Calculated properties

[HISS] oxygen vacancy (V_O) in amorphous InGaZnO4 quenched at 270 K/ps, number of atoms: 168, sample index: 1 (remark: a learned potential made the glass; not checked against measurements; corrected for the glass's own relaxation): long-range migration barrier from the lowest-energy site, charge state +2 = 1.76 eV